Simulation summary

amorphous InGaZnO4 generated with a cooling rate of 270 K/ps, In atom (bonded to 5 O; to 4 O without the defect; 2.67 Å from the defect) at interstitial H (charge +1; as a hydroxyl; nearest metals Zn at 2.6 Å, In at 2.6 Å, In at 2.7 Å, Ga at 3.4 Å and Ga at 3.4 Å) by LAK on r2SCAN geometries (remark: such values missed their lab check, which had only other elements; a learned potential made the glass) → nuclear quadrupole interaction constant C_Q(¹¹⁵In) -299 MHz